DFT results

DD-r2SCANH with spin-orbit coupling run on ordered RbI₀.₂₅Cl₀.₇₅ (Im3̄m) finished: Eg^dir − Eg (DD-r2SCANH) = 0.00 eV
DD-r2SCANH with spin-orbit coupling run on Sr₂AuO₂I (R3̄m) finished: Eg^dir − Eg (DD-r2SCANH) = 0.47 eV
DD-r2SCANH with spin-orbit coupling run on rhombohedral LaOF finished: Eg^dir − Eg (DD-r2SCANH) = 0.00 eV
DD-r2SCANH with spin-orbit coupling run on Na₂PtH₆ (Fm3̄m) finished: Eg^dir − Eg (DD-r2SCANH) = 0.86 eV
DD-r2SCANH with spin-orbit coupling run on Ca₃GeO₄Cl₂ (Pnma) finished: Eg^dir − Eg (DD-r2SCANH) = 0.00 eV
DD-r2SCANH with spin-orbit coupling run on RbLuSe₂ (R3̄m) finished: Eg^dir − Eg (DD-r2SCANH) = 0.85 eV
DD-r2SCANH with spin-orbit coupling run on Cu3VSe4 (P-43m) finished: Eg^dir − Eg (DD-r2SCANH) = 0.36 eV
DD-r2SCANH with spin-orbit coupling run on scheelite-type SrZnF₄ finished: Eg^dir − Eg (DD-r2SCANH) = 0.00 eV
DD-r2SCANH with spin-orbit coupling run on LiSr4B3N6 (Im-3m) finished: Eg^dir − Eg (DD-r2SCANH) = 0.98 eV
DD-r2SCANH with spin-orbit coupling run on Rb₂ZnHfO₄ (I4̄) finished: Eg^dir − Eg (DD-r2SCANH) = 0.30 eV
DD-r2SCANH with spin-orbit coupling run on LaY₂O₃Br₃ (C2/m) finished: Eg^dir − Eg (DD-r2SCANH) = 0.00 eV
DD-r2SCANH run on LiAl3O(BO4)(BO3) (P21/m) finished: Eg^dir − Eg (DD-r2SCANH) = 0.00 eV
DD-r2SCANH with spin-orbit coupling run on CaAl2ThO6 (P21/m) finished: Eg^dir − Eg (DD-r2SCANH) = 0.03 eV
DD-r2SCANH run on LiSi₁₁BO₂₄ (P1) finished: Eg^dir − Eg (DD-r2SCANH) = 0.00 eV
DD-r2SCANH run on CHA-type SiO₂ finished: Eg^dir − Eg (DD-r2SCANH) = 0.01 eV
DD-r2SCANH with spin-orbit coupling run on cubic perovskite RbMgF₃ (Pm3̄m) finished: Eg^dir − Eg (DD-r2SCANH) = 0.04 eV
DD-r2SCANH with spin-orbit coupling run on Ba₂P₂O₇ (C2/c) finished: Eg^dir − Eg (DD-r2SCANH) = 0.09 eV
DD-r2SCANH with spin-orbit coupling run on As2O3 (Cmc21) finished: Eg^dir − Eg (DD-r2SCANH) = 0.21 eV
DD-r2SCANH run on KVO₂(OH)₂ (Fdd2) finished: Eg^dir − Eg (DD-r2SCANH) = 0.00 eV